Simulation summary

Calculations on H2 adsorbed on a full inhibitor layer of hexafluoroacetylacetone (enol) (bound by Hhfac + NH2* → C5HO2F6* + NH3; 1.7 per nm²) on amorphous Si3N4 with 4.3 NH2 and 4.3 NH per nm² (1.16 nm² cell) with r2SCAN+rVV10 (remark: one patch of a glass that a learned potential made; the slab has a lower form) yield a d(H_ads–O_surf), shortest of 2.67 angstrom and a q_Bader of the adsorbed molecule of 0.00 e.

Calculations on H2 adsorbed on a full inhibitor layer of benzaldehyde (bound by benzaldehyde → C7H5O* + ½ H2; 2.0 per nm²) on pristine W(110) (1.48 nm² supercell) with r2SCAN+rVV10 yield a d(H_ads–O_surf), shortest of 2.73 angstrom and a q_Bader of the adsorbed molecule of -0.01 e.

Calculations on H2O adsorbed on a full inhibitor layer of aniline (bound by aniline + OH* → C6H6N* + H2O; 2.7 per nm²) on amorphous TiO2 with 4.1 OH per nm² (1.46 nm² cell) with r2SCAN+rVV10 (remark: one patch of a glass that a learned potential made) yield a d(H_ads–O_surf), shortest of 1.91 angstrom and a q_Bader of the adsorbed molecule of 0.00 e.

With r2SCAN+rVV10, we obtain for H2O adsorbed on a full inhibitor layer of bis(dimethylamino)dimethylsilane (bound by SiMe2(NMe2)2 + H* → SiC4H12N* + C2H7N; 0.7 per nm²) on methylated amorphous SiO2 with 2.8 Si-CH3/nm² and 1.4 OH/nm² (model of SiOCH) (1.45 nm² supercell) (remark: one patch of a glass that a learned potential made; the slab may have a lower form) a d(H_ads–O_surf), shortest of 2.07 angstrom and a q_Bader of the adsorbed molecule of -0.02 e.

With r2SCAN+rVV10, we obtain for H2O adsorbed on a full inhibitor layer of (dimethylamino)trimethylsilane (bound by SiMe3(NMe2) + H* → SiC3H9* + C2H7N; 2.7 per nm²) on W native oxide, modeled as a-WO3 with 4.1 OH/nm² (1.46 nm² supercell) (remark: one patch of a glass that a learned potential made) a d(H_ads–O_surf), shortest of 1.91 angstrom and a q_Bader of the adsorbed molecule of -0.01 e.

Calculations on H2 adsorbed on a full inhibitor layer of benzotriazole (bound by benzotriazole + OH* → C6H4N3* + H2O; 3.6 per nm²) on a-Al2O3 (7.2 OH/nm²) (1.11 nm² supercell) with r2SCAN+rVV10 (remark: includes a surface proton's move; one patch of a glass that a learned potential made; the slab has a lower form) yield a d(H_ads–O_surf), shortest of 2.58 angstrom and a q_Bader of the adsorbed molecule of 0.00 e.

With r2SCAN+rVV10, we obtain for tricarbonyl(trimethylenemethane)ruthenium adsorbed on a full inhibitor layer of acetic acid (bound by AcOH + OH* → C2H3O2* + H2O; 4.1 per nm²) on Mo native oxide, modeled as a-MoO3 with 4.1 OH/nm² (1.46 nm² supercell) (remark: a structure isn't fully relaxed; one patch of a glass that a learned potential made; the reference layer relaxed to a lower form) a d(H_ads–O_surf), shortest of 2.37 angstrom, a height of the precursor's Ru relative to the undisturbed layer's topmost non-H atom of 0.9 angstrom and a q_Bader of the adsorbed molecule of 0.02 e.

With r2SCAN+rVV10, we obtain for H2 adsorbed on a full inhibitor layer of (dimethylamino)trimethylsilane (bound by SiMe3(NMe2) + H* → SiC3H9* + C2H7N; 2.5 per nm²) on a-HfO2 (6.7 OH/nm²) (1.19 nm² supercell) (remark: one patch of a glass that a learned potential made) a d(H_ads–O_surf), shortest of 2.48 angstrom and a q_Bader of the adsorbed molecule of -0.01 e.